First-principles data

GAM predicts that Au8In (#12) has a DOS within ~0.4 eV of EF of 0.269 states/eV per atom.
PBEsol gives the (10-10) surface of LaYP2 (R-3m) (10.6 Å film) a work function φ of 3.35 eV.
r2SCAN predicts that gold substituting for platinum in CrPtPd6 (#123) (on 1 of 4 sublattice sites) has a DOS within ~0.4 eV of EF of 1.227 states/eV per atom, a spin polarization near the Fermi level of 39.54 % and a maximum local spin moment of 3.458 μ_B.
mBEEF gives neutral antisite titanium on the niobium sublattice (4-fold site) in ZnTiNb2O8 (#3) (24 atoms/cell) (remark: doubtful: the cell's symmetry or starting geometry may have kept it from a lower structure) a maximum local spin moment of 0.223 μ_B.
MACE-MPA-0 (machine-learned potential) predicts that neutral antisite gallium on the ruthenium sublattice in MgSc4RuGa2 (#166) (32-atom cell, μi = μi(pure element)) has a ΔEf of -0.17 eV.
LDA predicts that ZrCu4Zn (#216) has a DOS within ~0.4 eV of EF of 0.350 states/eV per atom.
r2SCAN+D3(BJ) predicts that ordered HfS1.75Se0.25 (#8) has a cell volume per atom of 22.8 A^3/atom.
PBEsol predicts that the (110) surface of Fe2PtPd (#123) (film 5.7 angstroms in thickness) has a DOS within ~0.2 eV of EF of 0.956 states/eV per atom, a spin polarization near the Fermi level of -62.40 % and a maximum local spin moment of 3.192 μ_B.